Simulation summary

## bilayer MgI2 (antiparallel) with an upper-layer displacement of 5/12 × the long cell diagonal from AbC CbA, sites lettered from the bottom, anions in capitals, AbC AcB is at 1/3
r²SCAN+rVV10 results
remark: not checked against measurements
E − E(AbC AcB): 7.75 meV per unit cell
van der Waals gap (distance between facing atomic planes): 3.669 angstrom
electrostatic potential step Δφ across the slab (vacuum above minus below): 2.6 mV

## gaseous styrene
binary-encounter-Bethe (BEB) theory on G0W0 levels//ωB97X-D3(BJ) results
remark: this method missed its lab check
peak total electron-impact ionisation cross-section: 19.2 Å²

## clean Si0.5Ge0.5(100)-p(2×2) surface with buckled dimers, one impact of a neutral 50 eV Ar atom, incident along the normal, aimed at a point 0.1 Å from the highest Si atom, on a line that passes 0.10 Å from Si 0.9 Å below the top and 1.97 Å from Ge 3.1 Å below the top, slab at 0 K
r²SCAN molecular dynamics results
remark: one trajectory, not a mean
shortest distance reached between the projectile and any germanium atom: 2.24 angstrom
shortest distance reached between the projectile and any silicon atom: 1.33 angstrom
maximum Si recoil energy in the slab: 40.64 eV
maximum Ge recoil energy in the slab: 19.54 eV

## unmodified iridium (111), ordered monolayer of the sulfonic acid C8H18O3S (R-SO3H → RSO3* + ½ H2, R = octyl), 2-molecule cell, 4.49 molecules/nm²
optB88-vdW on rev-vdW-DF2 geometries results
remark: not checked against measurements; noisy by about 0.05 eV
bare-surface work function Φ_0: 5.77 eV

## ClF3 adsorption on GaN(0001) covered by OH on 0.75 and H2O on 0.25 of the top Ga atoms, molecular adsorption, coverage 0.95 nm⁻²
r²SCAN+rVV10 results
remark: not checked against measurements; the slab has an unscreened polarization field; the surface is metastable, as it has a lower form; at best metastable, as a reacted form is lower in r2SCAN+rVV10
E_ads (negative for stable adsorption): -0.97 eV

## rutile GeO2 (P42/mnm) with W on 4.17% of the Ge sites (1.5×10²¹ cm⁻³), periodic array of neutral dopants, at the undoped r2SCAN lattice, site symmetry mmm, no spin-orbit coupling
HSE06 on r²SCAN geometries results
remark: not checked against measurements; another form is close in energy, and other methods may prefer it
supercell magnetic moment per dopant atom: 2 μ_B
local magnetic moment of W: 1.55 μ_B
magnetic moment on the atoms neighboring W: 0.03 μ_B

## monoclinic HfO2 (P21/c), Zr on Hf's site next to interstitial Cu, charge +3
DFT-r2SCAN results
remark: such values missed their lab check
mean initial-state O 1s binding energy shift of 2 atoms at 3.1 Å from the defect centre, relative to the pristine crystal: 0.61 eV
initial-state ΔBE(O 1s) vs. defect-free crystal (single atom at r = 3.4 Å from defect center): 0.63 eV
initial-state ΔBE(O 1s) vs. defect-free crystal (single atom at r = 3.5 Å from defect center): 0.82 eV
initial-state ΔBE(O 1s) vs. defect-free crystal (single atom at r = 3.6 Å from defect center): 1.95 eV
initial-state ΔBE(O 1s) vs. defect-free crystal (single atom at r = 3.7 Å from defect center): 0.56 eV
initial-state ΔBE(O 1s) vs. defect-free crystal (single atom at r = 4.0 Å from defect center): 0.50 eV

## aqueous oxidation of the Ge-Ge bond of GeH3-GeH3 (a cluster model of germanium) by H2O2, concerted oxidation with 3 additional explicit waters, etchant concentration 1 mol L⁻¹
LC-ωPBE-D3(BJ)/SMD//B3LYP-D4 results
remark: this method missed its lab check
activation Gibbs energy ΔG‡ with respect to separated reactants, 2 Ge–O bonds forming as Ge–Ge and O–O bonds break, 25 °C: 195.5 kJ mol⁻¹

## a-In-Zn-O (cation ratio In:Zn = 1:3), Zn atom (bonded to 4 O; 3.85 Å from the defect) at an O vacancy (charge +2; the missing O was bonded to 3 In and 1 Zn; nearest metals In at 2.0 Å, Zn at 2.3 Å, In at 2.4 Å, In at 2.7 Å and In at 3.5 Å)
DFT-r2SCAN results
remark: not checked against measurements; a learned potential made the glass; includes a lasting rearrangement of the glass; without the cell's charged background, about 0.2 eV higher per unit of positive charge; with the core hole its sign may differ
initial-state zinc 1s core-electron binding energy minus its mean value in the film without defects: -0.09 eV
defect-induced initial-state shift in the Zn 1s binding energy of the same atom: 0.04 eV

## NH3-promoted Si–N hydrolysis of the silicon nitride model cluster Si(NHSiH3)(OH)2-NHSiH3 in water, 3 extra explicit H2O, [etchant] = 1 M, associative pathway
r²SCAN-D4/SMD//B3LYP-D4 results
remark: this method missed its lab check; the change with temperature is unreliable; ωB97M-V's Si-N barriers are far below those from measured etch rates
log₁₀(k_TST/s⁻¹) per bond (80 °C, [etchant] = 1 M): 3.5

## zircon-type hafnium silicate, Ti-H pair (Ti_Hf–H_i), most stable geometry for each charge state
DD-r²SCAN results
remark: the pair may not be bound; the supercell may bias an open shell's anisotropy; not checked against measurements
min eig(P_ij), elastic dipole tensor, q = -2, E_F − E_VBM = 0 (positive for expansion): -3.1 eV
elastic dipole tensor, middle principal component, q = -2, E_F at VBM, positive if the defect expands the lattice: 4.1 eV
maximum eigenvalue of the elastic dipole tensor P_ij for q = -2 and E_F = E_VBM (positive = expansive): 14.2 eV

## W(110) (clean surface), C atom (in C2H6In; bonded to 3 H and In; one of 2 alike) of the adsorbed product of the step InMe3 → InMe2* + Me*, θ = 0.88 nm⁻²
r²SCAN ΔSCF on r²SCAN+rVV10 geometries results
remark: not checked against measurements; the product may have lower forms
ΔBE(C 1s) vs. C bonded to 3 H and In in InMe3(g) (adsorbate-free surface work function added): -1.50 eV
initial-state part of the C 1s shift (relative to C bonded to 3 H and In in gaseous InMe3, after adding the adsorbate-free surface's work function): 0.84 eV
final-state (screening) part of the C 1s shift (relative to C bonded to 3 H and In in gaseous InMe3, after adding the adsorbate-free surface's work function): -2.34 eV

## initially bare TiN(100), with N replaced by 3 Cl at 2.8 per nm², recoil ejection of TiCl from the surface, E_kick = 10.74 eV away from the surface along its normal, on TiCl as a whole incl. bridging ligands, single run, 1 Ti-N, 3 Ti-Cl and 1 Cl-Ti anchoring bonds, Ti 0.48 Å below the topmost atom, 0.71 nm² cell, 0 K
r²SCAN molecular dynamics results
maximum atomic displacement in the slab as the TiCl clears the surface: 1.08 angstrom

## Al(CH3)2–H bond-breaking step AlH(CH3)2* → Al(CH3)2* + H* on Al-terminated RuAl(100) with 2.5 acac nm⁻² preadsorbed, 1.61 nm² cell, acac: acetylacetonate
harmonic transition-state theory on RPBE//rev-vdW-DF2 results
remark: the barrier may be too high, as the path starts above the reactants' lowest state; the layer rearranges into a higher form than its reference, and a lower one may exist
log10 of the forward rate constant in s⁻¹ at 200 °C: -2.1
log10 of the forward rate constant in s⁻¹ at 300 °C: 0.7
log10 of the forward rate constant in s⁻¹ at 400 °C: 2.6
log10 of the reverse rate constant in s⁻¹ at 300 °C, per site at unit coverages: 5.0
common logarithm of the reaction probability per surface collision from the gas phase at 300 °C, layer blocking not included: -14.8

## a-In-Zn-O (cation ratio In:Zn = 1:2), In atom (bonded to 6 O; to 5 O without the defect; 3.42 Å from the defect) at an O vacancy (charge +2; the missing O was bonded to 1 In and 3 Zn; nearest metals Zn at 2.3 Å, In at 2.4 Å, Zn at 2.8 Å, Zn at 2.9 Å and Zn at 3.0 Å)
HSE06 on r²SCAN geometries results
remark: such values missed their lab check, which had only other elements; a learned potential made the glass; the sign means little, as η is near 1
¹¹⁵In nuclear quadrupole coupling constant (C_Q): -295 MHz

## the reaction Mo(PhMe)2* + O* → Mo(cyclo[C(CH2)CHCHCHCHCH])(PhMe)* + OH* on Mo(110) precovered with 9.1 O per nm², 1.75 nm² cell
optB88-vdW//rev-vdW-DF2 results
remark: the same calculation in rev-vdW-DF2 missed its lab check on clean surfaces' barriers; the barrier may be too high, as the path starts above the reactants' lowest state; it binds differently on the clean surface; the clean surface's cell may differ in width
change in transition-state energy from the clean surface, with both energies relative to the gas: 1.35 eV